Simulation summary

With r2SCAN+rVV10, we obtain for dicobalt hexacarbonyl tert-butylacetylene adsorbed on Si(100)-(2×1), with one NH2 and one H on each dimer, and every NH2 on the same side of the row (0.42 intact molecules per nm²) a surface preparation energy (distortion to the adsorption geometry) of 0.04 eV, an energy cost of distorting the adsorbate from its free geometry to its adsorbed geometry of 0.03 eV, an interaction energy of the deformed adsorbate and surface of -0.80 eV and a non-local van der Waals contribution to the adsorption energy of -0.51 eV.

With r2SCAN+rVV10, we obtain for iPrOH adsorbed on aminated monoclinic HfO2(001), with 3.8 bridging NH2 and 3.8 bridging OH per nm² (coverage 0.95 per nm², intact) (remark: the surface is metastable, as it has a lower form) a surface preparation energy (distortion to the adsorption geometry) of 0.28 eV, an energy cost of distorting the adsorbate from its free geometry to its adsorbed geometry of 0.05 eV, an interaction energy of the deformed adsorbate and surface of -1.48 eV and a non-local van der Waals contribution to the adsorption energy of -0.35 eV.

With r2SCAN+rVV10, we obtain for CO$_{2}$ adsorbate on a bare β-Si$_{3}$N$_{4}$(0001) slab (0.67 intact molecules per nm²) (remark: the surface is metastable, as it has a lower form) a surface preparation energy (distortion to the adsorption geometry) of 1.81 eV, an energy cost of distorting the adsorbate from its free geometry to its adsorbed geometry of 3.38 eV, an interaction energy of the deformed adsorbate and surface of -8.86 eV, a non-local van der Waals contribution to the adsorption energy of -0.22 eV, a zero-point vibrational energy difference upon adsorption of 0.09 eV and a maximum adsorbate vibrational wavenumber (harmonic approximation) of 1570 cm^-1.

With r2SCAN+rVV10, we obtain for EtOH adsorbed on hydroxylated monoclinic ZrO2(-111), with 2.3 terminal OH, 2.3 bridging OH and 2.3 H2O per nm² (0.75 intact molecules per nm²) a surface preparation energy (distortion to the adsorption geometry) of 0.16 eV, an energy cost of distorting the adsorbate from its free geometry to its adsorbed geometry of 0.05 eV, an interaction energy of the deformed adsorbate and surface of -1.43 eV and a non-local van der Waals contribution to the adsorption energy of -0.26 eV.

With r2SCAN+rVV10, we obtain for N$_{2}$ adsorbate on F-modified α-cristobalite SiO$_{2}$(101) (F: 4.9 nm⁻²) (0.61 intact molecules per nm²) a surface preparation energy (distortion to the adsorption geometry) of 0.00 eV, an energy cost of distorting the adsorbate from its free geometry to its adsorbed geometry of 0.00 eV, an interaction energy of the deformed adsorbate and surface of -0.14 eV, a non-local van der Waals contribution to the adsorption energy of -0.08 eV, a zero-point vibrational energy difference upon adsorption of 0.01 eV and a maximum adsorbate vibrational wavenumber (harmonic approximation) of 2428 cm^-1.

Calculations on SiH(NMe2)3 adsorbed on bare bixbyite In2O3(111) (0.56 intact molecules per nm²) with r2SCAN+rVV10 (remark: at best metastable, as a reacted form is lower in r2SCAN+rVV10) yield a surface preparation energy (distortion to the adsorption geometry) of 0.22 eV, an energy cost of distorting the adsorbate from its free geometry to its adsorbed geometry of 0.67 eV, an interaction energy of the deformed adsorbate and surface of -2.65 eV and a non-local van der Waals contribution to the adsorption energy of -0.77 eV.

With r2SCAN+rVV10, we obtain for SiMe3Cl adsorbed on Ge(111), with one Cl on each top Ge atom (coverage 0.80 per nm², intact) a surface preparation energy (distortion to the adsorption geometry) of 0.00 eV, an energy cost of distorting the adsorbate from its free geometry to its adsorbed geometry of 0.00 eV, an interaction energy of the deformed adsorbate and surface of -0.30 eV and a non-local van der Waals contribution to the adsorption energy of -0.22 eV.

Calculations on adsorbed CF$_{4}$ on a hydroxylated rutile SnO$_{2}$(110) slab with 4.7 terminal OH and 4.7 bridging OH per square nanometre (0.78 intact molecules per nm²) with r2SCAN+rVV10 yield a surface preparation energy (distortion to the adsorption geometry) of 0.00 eV, an energy cost of distorting the adsorbate from its free geometry to its adsorbed geometry of 0.00 eV, an interaction energy of the deformed adsorbate and surface of -0.27 eV, a non-local van der Waals contribution to the adsorption energy of -0.18 eV, a zero-point vibrational energy difference upon adsorption of 0.01 eV and a maximum adsorbate vibrational wavenumber (harmonic approximation) of 1232 cm^-1.

With r2SCAN+rVV10, we obtain for RuCp2 adsorbed on hydroxylated α-Al2O3(1-102), with 4.1 terminal OH and 4.1 bridging OH per nm² (0.82 intact molecules per nm²) a surface preparation energy (distortion to the adsorption geometry) of 0.10 eV, an energy cost of distorting the adsorbate from its free geometry to its adsorbed geometry of 0.04 eV, an interaction energy of the deformed adsorbate and surface of -0.94 eV and a non-local van der Waals contribution to the adsorption energy of -0.48 eV.